First-principles data

r2SCAN gives a Ga atom (bonded to 4 O; 3.79 Å from the defect) at an O vacancy holding one H (charge +1; as H on metal; the missing O was bonded to 3 Ga; nearest metals Ga at 1.6 Å, Ga at 2.7 Å, Ga at 3.2 Å, Ga at 3.4 Å and Zn at 3.4 Å) in amorphous gallium-zinc oxide (2:1 Ga:Zn) (remark: such values missed their lab check; a learned potential made the glass; the sign means little, as η is near 1) a ⁷¹Ga quadrupole coupling C_Q (eQV_zz/h) of 13.0 MHz and an asymmetry parameter η of the electric field gradient tensor of 0.93. LAK on r2SCAN geometries gives a Ga atom (bonded to 4 O; 3.52 Å from the defect) at an O vacancy holding one H (charge -1; as H on metal; the missing O was bonded to 1 In and 2 Ga; nearest metals In at 1.9 Å, Ga at 2.0 Å, Ga at 2.8 Å, Ga at 3.5 Å and Ga at 3.6 Å) in amorphous indium-gallium oxide (1:5 In:Ga) (remark: such values missed their lab check; a learned potential made the glass; it may ionize in a larger cell; metals trap two of the electrons, and in HSE06 such forms are almost never as stable as charge +1) a ⁷¹Ga quadrupole coupling C_Q (eQV_zz/h) of 16.2 MHz. r2SCAN predicts that a Ga atom (bonded to 4 O at 1.80 to 1.87 Å) (the higher in coupling of 2 such) in amorphous indium-gallium oxide (1:2 In:Ga) (non-defective cell, melt-quench realization 8) (remark: such values missed their lab check; a learned potential made the glass) has a ⁷¹Ga quadrupole coupling C_Q (eQV_zz/h) of 15.4 MHz and an asymmetry parameter η of the electric field gradient tensor of 0.50. HSE06 on r2SCAN geometries gives a Ga atom (bonded to 4 O at 1.82 to 1.90 Å) (the higher in coupling of 2 such) in amorphous Ga2O3 (defect-free, quenched sample 8) (remark: such values missed their lab check; a learned potential made the glass) a ⁷¹Ga quadrupole coupling C_Q (eQV_zz/h) of 19.4 MHz. HSE06 on r2SCAN geometries gives a Ga atom (bonded to 4 O; 3.42 Å from the defect) at an O vacancy (charge 0; the missing O was bonded to 3 Ga; nearest metals Ga at 1.5 Å, Ga at 1.6 Å, Ga at 2.3 Å, Ga at 3.4 Å and Ga at 3.4 Å) in amorphous gallium-zinc oxide (5:1 Ga:Zn) (remark: such values missed their lab check; a learned potential made the glass) a ⁷¹Ga quadrupole coupling C_Q (eQV_zz/h) of 17.5 MHz. HSE06 on r2SCAN geometries gives a Ga atom (bonded to 4 O; 2.32 Å from the defect) at interstitial H (charge +1; as a hydroxyl; nearest metals Ga at 2.3 Å, Ga at 2.6 Å, In at 2.7 Å, Zn at 3.0 Å and Ga at 3.2 Å) in amorphous phase of In-Ga-Zn-O with 1:4:1 cation stoichiometry (remark: such values missed their lab check; a learned potential made the glass) a ⁷¹Ga quadrupole coupling C_Q (eQV_zz/h) of -11.0 MHz. LAK on r2SCAN geometries gives a Ga atom (bonded to 4 O; 3.66 Å from the defect) at interstitial H (charge -1; as H on metal; nearest metals Ga at 1.5 Å, Ga at 2.5 Å, Ga at 2.7 Å, In at 2.9 Å and In at 3.2 Å) in amorphous phase of In-Ga-Zn-O with 2:3:1 cation stoichiometry (remark: such values missed their lab check; a learned potential made the glass; usually not the lowest form at this charge) a ⁷¹Ga quadrupole coupling C_Q (eQV_zz/h) of -20.2 MHz.